DFT (r2SCAN) gives a pair made of hafnium at the gallium position and zinc at the gallium position (Hf$_\text{Ga}$–Zn$_\text{Ga}$) in beta-gallium oxide (charge 0, on the Ga site with 6 O at 1.94 to 2.07 Å) a Bader charge on a single Ga atom at 4.7 Å from the defect centre of 2.00 e.
r2SCAN on r2SCAN+rVV10 geometries gives a surface Ga atom (bonded to 4 N, and to Al of the adsorbate; 1.1 Å below the adsorbate-free surface's top heavy atom) beside reacted AlMe2(OiPr) (split into C4H10AlO (on Ga and N) and CH3 (on Ga)) on clean GaN(10$\bar{1}$0) (coverage 1.01 per nm²) (remark: other products may be lower) a Bader effective charge of gallium in the ground state of 1.55 e and a final-state partial charge on Ga from Bader analysis, including the charge of the core hole of 1.86 e.
DFT (r2SCAN) gives Ga on N's site in Ta4N3 [I4/mmm] (vacancy-ordered rock-salt structure, the lowest of the inequivalent sites) a QTAIM atomic charge q(Ga) of -1.27 e, a magnetic moment on the Ga atom of 0 μ_B, a relaxation volume of 13.4 Å3, a nearest Ga–Ta separation of 2.40 Å and a nearest Ga–N separation of 3.11 Å.
DFT (r2SCAN) predicts that a pair made of gallium at the germanium position and an interstitial hydrogen atom (Ga$_\text{Ge}$–H$_\text{i}$) in argutite (germanium dioxide) (charge 0, atom: Ga with 6 O at 1.88 to 2.06 Å, part of the defect) has a ground-state partial charge on gallium from Bader analysis of 2.04 e.
DFT (r2SCAN) predicts that gallium at the boron position (Ga$_\text{B}$) in titanium diboride (TiB$_2$) [P6/mmm] has a QTAIM atomic charge q(Ga) of -0.50 e, a magnetic moment on the Ga atom of 0 μ_B, a relaxation volume of 11.3 Å3, a nearest Ga–B separation of 1.93 Å and a nearest Ga–Ti separation of 2.46 Å.
DFT (r2SCAN) gives Ga migration by the interstitial mechanism in IrSi [Pnma] (axes b < a < c) a Bader atomic charge of gallium in the transition-state configuration of 0.51 e, a m_Ga at the TS of 0 μ_B, a defect relaxation volume in the saddle-point configuration of 17.7 Å3, a shortest Ga-Si interatomic distance at the saddle point of 2.32 Å and a shortest Ga-Ir interatomic distance at the saddle point of 2.47 Å.
DFT (r2SCAN) gives Ga on Ta's site in TiTaN2 [I41/amd] (an ordered alloy) a QTAIM atomic charge q(Ga) of 1.74 e, a magnetic moment on the Ga atom of 0 μ_B, a relaxation volume of -1.2 Å3 and a nearest Ga–N separation of 2.04 Å.
DFT (r2SCAN) predicts that Cl on C's site next to Ga on Si's site in 4H-SiC [P63mc] (4H polytype, charge 0, on the Si site with 4 C at 1.89 to 1.90 Å and the C site with 4 Si at 1.88 to 1.90 Å, atom: Ga with 3 C at 1.93 to 1.94 Å and 1 Cl at 2.35 Å, part of the defect) has a ground-state partial charge on gallium from Bader analysis of 1.26 e.
r2SCAN on r2SCAN+rVV10 geometries predicts that a Ga atom (in C2H6Ga; bonded to 2 C, and to 2 O of the surface) of the adsorbed product of the step O-H* + GaMe3 → O-GaMe2* + CH4 on hydroxylated ($\bar{1}$11) surface of monoclinic ZrO$_2$ with 4.5 bridging OH groups per nm² (coverage 0.75 per nm²) (remark: the product may have lower forms) has a Bader effective charge of gallium in the ground state of 1.49 e, a final-state partial charge on Ga from Bader analysis, including the charge of the core hole of 1.81 e and an increase in the adsorbate's Bader electron population with the core hole (an overestimate of the charge transfer) of 0.30.
r2SCAN on r2SCAN+rVV10 geometries predicts that a surface Ga atom (bonded to 4 O, and to N of the adsorbate; 1.1 Å below the adsorbate-free surface's top heavy atom) beside the adsorbed product of the step O-Ga(NMe2)2* + H2O → O-Ga(NMe2)(OH)* + HNMe2 (earlier: Ga(NMe2)3 monomer binds at O-H and loses NMe2 as HNMe2) on amorphous InGaZnO4 with 6.9 OH per nm² (coverage 0.86 per nm²) (remark: one small patch, and a learned potential made the glass; the surface is metastable, as it has a lower form; the product may have lower forms) has a Bader effective charge of gallium in the ground state of 1.87 e and a final-state partial charge on Ga from Bader analysis, including the charge of the core hole of 2.24 e.
DFT (r2SCAN) predicts that a pair made of nitrogen at the phosphorus position and an interstitial hydrogen atom (N$_\text{P}$–H$_\text{i}$) in 3C-gallium phosphide (charge -1, atom: Ga with 1 H at 1.78 Å, 1 N at 2.08 Å and 3 P at 2.41 to 2.55 Å, 1.8 Å from the defect) has a ground-state partial charge on gallium from Bader analysis of 1.04 e and a Δq$_{Bader}$(Ga) relative to the pristine bulk of 0.24 e.
DFT (r2SCAN) gives vacancy-mediated migration of gallium in niobium diboride (NbB$_2$) [P6/mmm] (on Nb's site, paired with a vacancy of Nb) a Bader atomic charge of gallium in the transition-state configuration of 0.68 e, a m_Ga at the TS of 0 μ_B, a defect relaxation volume in the saddle-point configuration of 3.1 Å3, a shortest Ga-B interatomic distance at the saddle point of 2.22 Å and a shortest Ga-Nb interatomic distance at the saddle point of 2.46 Å.